## OsO3 [Pm-3m], Cl substituting for O, 1 in 24
SevenNet-0 (machine-learned potential) results
substitutional energy: 0.07 eV

## TiZnGa2 [P4/mmm, no. 123], V_Ti[0] center, 32-atom cell, from the pure elements
GGA-PBE results
formation energy E_f: 1.56 eV

## MnBi [P63/mmc, no. 194], (10-10) slab, 3.7 Å film
WC results
magnetization M: 1.80 μB per atom

## antifluorite Li2S [Fm-3m], (110) surface, 4.0 Å film
rSCAN results
surface formation energy: 0.53 J/m2

## KPb2 [Fd-3m]
WC results
remark: doubtful
N(E) within ~0.4 eV of E_F: 0.669 states/eV per atom

## wurtzite MgTe
PBE+D3 results
theoretical electronic band gap: 2.49 eV
measured: band gap = 3.49 eV (β, wurtzite, direct)

## NbVP2 [Imm2, no. 44], (010) slab, 9.9 Å film
GGA-PBE results
surface formation energy: 2.61 J/m2

## zinc blende GaP
GW (G0W0@PBE) results
theoretical electronic band gap: 1.99 eV
measured: band gap = 2.25 eV (p-type)